Calculated properties

crystal & case & method & remark & interlayer shear mode of rigid layers [cm-1] \\
\hline
a parallel bilayer of CdI2-type ZnCl2 on PtS2 in AbC BcA stacking & sites lettered from the bottom, anions in capitals, strained to a common lattice & r2SCAN+rVV10 & not checked against measurements; rough, as the fitted sliding curve is poor & 17.1 \\